First-principles data

r²SCAN run on CuZnV₂ (P4mm) finished: ΔHf = 0.07 eV atom⁻¹
GGA-PBEsol run on BeCN₂ (I-4m2) finished: static dielectric constant = 6.5
GGA-PBEsol run on Sr5MgSeS5 (Cm) finished: static dielectric constant = 17.0
GGA-PBEsol run on Al₂VTi (I4/mmm) finished: min. optical phonon freq. at Γ (imag. as negative) = 173.8 cm-1, ab-plane electron-phonon resistivity at 300 K = 21.74 uOhm cm, phonon-induced electrical resistivity in the c direction at 300 K = 23.59 uOhm cm, e-ph coupling constant = 0.432, electron mean free path (EMFP) at 300 K = 5.534 nm
HSE run on AgCu₅Si (P4/mmm) finished: mean atomic volume = 13.8 Å3/atom
SevenNet-l3i5 (machine-learned potential) run on Sc₂S (P-3m1) finished: mean atomic volume = 21.0 Å3/atom
r²SCAN run on strontium pyroniobate (C2/m) finished: ΔHf = -3.13 eV atom⁻¹
BEEF-vdW run on Cu₃Pt₂Sr (P6/mmm) finished: DOS near EF (about ±0.2 eV) = 0.366 states/eV per atom, Voigt–Reuss–Hill shear modulus = 43.12 GPa, Young's modulus (Voigt–Reuss–Hill average) = 112.9 GPa, single-crystal elastic constant C11 = 139.7 GPa, single-crystal elastic constant C12 = 67.97 GPa, single-crystal elastic constant C13 = 71.24 GPa
MACE-MPA-0 (machine-learned potential) run on InNiRhMg (F-43m) finished: bulk modulus B0 = 118 GPa
r2SCAN+D4 run on Al₂Mg₆N (Fm-3m), in the unit cell of Mg₆Ga₂N finished: computed energy gap = 0.00 eV
PET-OMat-S (machine-learned potential) run on Al₄Cu₂NiCoPt₂ (Cm) finished: bulk modulus B0 = 142 GPa
HSE run on ErIrSi3 (I4mm) finished: mean atomic volume = 17.1 Å3/atom
PET-OMat-S (machine-learned potential) run on Tc2As3P5 (P1) finished: bulk modulus B0 = 122 GPa
HSE run on Ga₂In₂N₃Sb (Amm2) finished: computed energy gap = 0.00 eV
GGA-PBEsol run on AlNiIrNb (F-43m) finished: mean atomic volume = 14.1 Å3/atom
r2SCAN+D3(BJ) run on Sn₂PtPdS₈ (P-1) (remark: without LO-TO splitting) finished: highest optical phonon frequency at Γ = 344 cm-1